Computed values

| Crystal | System | Method | Remark | Result |
|---|---|---|---|---|
| pristine monoclinic ZrO2(-111) | Si atom (bonded to 4 F, and to O of the surface) of intact adsorbed SiF4, θ = 0.75 nm⁻² | HSE06 ΔSCF on r2SCAN+rVV10 geometries | not checked against measurements; at best metastable, as a reacted form is lower | Si 2p3/2 core-level shift with respect to Si bound to 4 F atoms in gaseous SiF4 -3.20 eV |
| NH2/H-terminated Si(100)-(2×1) (one of each per dimer, all NH2 on the same side of the dimer row) | Si atom (in SiH3; bonded to 3 H, and to N of the surface) of reacted Si2H6 (split into H5NSi (with NH2 from the slab, with no bond to the surface) and SiH3 (on Si)), θ = 0.85 nm⁻² | PBEsol ΔSCF on r2SCAN+rVV10 geometries | not checked against measurements; other products may be lower | Si 2p3/2 BE shift (reference: Si attached to Si and 3 H in Si2H6 vapor) -1.30 eV |
| bare wurtzite ZnO(10-10) surface | Si atom (in H2ISi; bonded to 2 H and I, and to O of the surface) of reacted SiH2I2 (split into H2ISi (on O and Zn) and I (on Zn)), θ = 0.75 nm⁻² | PBEsol ΔSCF on r2SCAN+rVV10 geometries | not checked against measurements; other products may be lower | binding-energy shift ΔEB of the Si 2p3/2 level from that of Si bound to 2 H and 2 I in gaseous SiH2I2 -1.08 eV |
| pristine NiSi(010) in the Pnma setting with b as the smallest lattice parameter | Si atom (bonded to 3 H and N, and to 2 Ni of the surface) of intact adsorbed SiH3(NEt2), θ = 0.89 nm⁻² | PBEsol ΔSCF on r2SCAN+rVV10 geometries | not checked against measurements; the thin slab distorts; the surface is metastable, as it has a lower form | core-level Si 2p3/2 binding-energy shift (relative to Si bonded to 3 H and N in gaseous SiH3(NEt2), after adding the adsorbate-free surface's work function) -0.79 eV |
| gaseous methylsilane (SiH3Me) | Si atom (bonded to 3 H and C), free gas-phase molecule | CCSD(T) with a fixed core hole on r2SCAN+rVV10 geometries | - | Si 2p3/2 core-level shift with respect to Si bound to 4 H atoms in gaseous SiH4 -0.43 eV |
| HfO2(-111) (monoclinic, fluorinated, F coverage 18.3 nm⁻²) | Si atom (bonded to H and 3 C) of intact adsorbed SiHMe3, θ = 0.76 nm⁻² | r2SCAN ΔSCF on r2SCAN+rVV10 geometries | not checked against measurements; the surface is metastable, as it has a lower form; a bond of the surface opens | core-level Si 2p3/2 binding-energy shift (relative to Si bonded to H and 3 C in gaseous SiHMe3) 0.43 eV; initial-state part of the Si 2p3/2 shift (relative to Si bonded to H and 3 C in gaseous SiHMe3) 1.58 eV; final-state (screening) part of the Si 2p3/2 shift (relative to Si bonded to H and 3 C in gaseous SiHMe3) -1.15 eV |
| Al(111) (clean surface) | Si atom (in Cl5Si2; bonded to 3 Cl and Si) of reacted Si2Cl6 (split into Cl5Si2 (on Al) and Cl (on Al)), θ = 0.91 nm⁻² | RPBE ΔSCF on r2SCAN+rVV10 geometries | not checked against measurements; other products may be lower; a charge-transfer final state, so the main line may lie higher | EB(Si 2p3/2) + Φ(adsorbate-free surface) − EB(Si 2p3/2, Si bonded to 3 Cl and Si in Si2Cl6 gas) -2.77 eV |
| AlN(10-10), with one NH2 on each top Al and one H on each top N | Si atom (in SiH3; bonded to 3 H, and to N of the surface) of the adsorbed product of the step N-H* + SiH3(NiPr2) → N-SiH3* + HNiPr2, coverage 1.08 per nm² | HSE06 ΔSCF on r2SCAN+rVV10 geometries | not checked against measurements; the product may have lower forms | Si 2p3/2 binding energy shift relative to Si bonded to 3 H and N in gas-phase SiH3(NiPr2) -1.32 eV |
| bare β-Si3N4 (0001) surface | Si atom (bonded to 3 C and N; Si-C 1.86 to 1.88 Å, Si-N 1.88 Å) of intact adsorbed SiMe3(NHSiMe3), θ = 0.67 nm⁻² | r2SCAN ΔSCF on r2SCAN+rVV10 geometries | not checked against measurements; the surface is metastable, as it has a lower form; at best metastable, as a reacted form is lower | Si 2p3/2 core-level shift relative to Si bonded to N and 3 C in gas-phase SiMe3(NHSiMe3) 1.01 eV; initial-state part of the Si 2p3/2 shift (relative to Si bonded to N and 3 C in gaseous SiMe3(NHSiMe3)) 2.13 eV; final-state (screening) part of the Si 2p3/2 shift (relative to Si bonded to N and 3 C in gaseous SiMe3(NHSiMe3)) -1.12 eV |
| OCH3-functionalized α-cristobalite SiO2(101) (4.9 groups/nm²) | Si atom (in C3H9Si; bonded to 3 C, and to O of the surface) of reacted SiMe3(NMe2) (split into C3H9Si (on O) and C3H9N (with CH3 from the slab, with no bond to the surface)), θ = 0.61 nm⁻² | PBEsol ΔSCF on r2SCAN+rVV10 geometries | not checked against measurements; other products may be lower | Si 2p3/2 core-electron binding energy shift (ΔCEBE) from Si attached to N and 3 C in an isolated Me3SiNMe2 molecule -0.36 eV |
| Co(0001) (clean surface) | Si atom (in SiH; bonded to H, and to 3 Co of the surface) of the adsorbed product of the step SiH3* → SiH2* + H* (earlier: SiH4 dissociates at its bond to H), θ = 1.19 nm⁻² | PBEsol ΔSCF on r2SCAN+rVV10 geometries | not checked against measurements; the product may have lower forms | Si 2p3/2 BE shift from Si with 4 bonded H neighbors in SiH4 vapor (WF of the adsorbate-free surface added) -2.55 eV |
| bare, unpassivated (10-10) GaN | Si atom (in Cl3Si; bonded to 3 Cl, and to N of the surface) of reacted SiCl4 (split into Cl3Si (on Ga and N) and Cl (on Ga)), θ = 1.01 nm⁻² | HSE06 ΔSCF on r2SCAN+rVV10 geometries | not checked against measurements; other products may be lower | Si 2p3/2 core-level shift with respect to Si bound to 4 Cl atoms in gaseous SiCl4 -1.96 eV |
| Pt(111), with a quarter layer of O in fcc hollows (2×2) | Si atom (in C3H9Si; bonded to 3 C, and to O of the surface) of reacted SiMe3Cl (split into C3H9Si (on O) and Cl (on Pt)), coverage 0.94 per nm² | PBEsol ΔSCF on r2SCAN+rVV10 geometries | not checked against measurements; other products may be lower | Si 2p3/2 CLS (reference: Si bonded to 3 C and Cl in gaseous SiMe3Cl, adsorbate-free surface WF added) -1.07 eV |
| Mo(110) (clean surface) | Si atom (bonded to 2 H and 2 N, and to 4 Mo of the surface) of intact adsorbed SiH2(NHtBu)2, θ = 0.65 nm⁻² | RPBE ΔSCF on r2SCAN+rVV10 geometries | not checked against measurements; at best metastable, as a reacted form is lower | core-level Si 2p3/2 binding-energy shift (relative to Si bonded to 2 H and 2 N in gaseous SiH2(NHtBu)2, after adding the adsorbate-free surface's work function) -0.92 eV |
| Cu(110) (clean surface) | Si atom (in ClH2Si; bonded to 2 H and Cl, and to 5 Cu of the surface) of the adsorbed product of the step SiH2Cl2 → SiH2Cl* + Cl*, θ = 0.93 nm⁻² | PBEsol ΔSCF on r2SCAN+rVV10 geometries | not checked against measurements; the product may have lower forms | Si 2p3/2 CLS (reference: Si bonded to 2 H and 2 Cl in SiH2Cl2 gas, adsorbate-free surface WF added) -3.48 eV |